DFT results

Formula	Space group	Functional	Calculated band gap [eV]
CaCe2Se4	I-42d	HSE06	2.6